Crystal, Symmetry, Case, Functional, Maximum host-atom displacement [angstrom]
BaW4O12, "Im-3m, no. 229", "neutral O self-interstitial, simulation box of 34 atoms", r2SCAN, 0.034
KSnFBr2, P21/m, "neutral Br vacancy (5-fold site), 30-atom cell", r2SCAN+D3(BJ), 0.666
La6SnP2Se3, "P-1, no. 2", "neutral Se self-interstitial, simulation box of 36 atoms", r2SCAN, 2.725
Ni, "R-3m, no. 166", "neutral interstitial H atom, simulation box of 27 atoms", r2SCAN, 0.035